- FIPb, free-standing 2D crystal, under +1.5% of biaxial strain in its plane: HSE06 conduction band minimum below the vacuum level 4.13 eV
- Ag₅Mg₂ in C2/m: MACE-MPA-0 (machine-learned potential) (remark: without LO-TO splitting) highest Γ-point phonon frequency 220 1/cm